Computed values

crystal & symmetry & method & remark & alloy formation enthalpy from the C2 parent compounds BaCaN4 and BaMgN4 [meV/atom] \\
\hline
monoclinic Ba2CaMgN8 & C2 & DFT-PBEsol & doubtful: the cell and its end members may not have kept one structure & 29.46 \\